DFT results

Experiment gives unstrained BaMoO4 (scheelite, I41/a) an optical gap of 4.5 eV (powder, ball-milled 5 h at 500 rpm, crystallite size 24 nm, UV-Vis absorption). When scheelite-type BaMoO4 (+0.75% (001) biaxial strain) is calculated with TPSSh, the theoretical band gap is 5.09 eV. We ran HSE06 on orthorhombic CdSn4Se4Te (Imm2, no. 44) (in the unit cell of CdZn4Se4Te) and found that its theoretical band gap is 0.00 eV. When orthorhombic HgCd3O4 (Pmmm, no. 47) is calculated with r²SCAN, the theoretical band gap is 0.00 eV. When rhombohedral MgVI4 (R-3m, no. 166) is calculated with r2SCAN+rVV10, the theoretical band gap is 2.09 eV.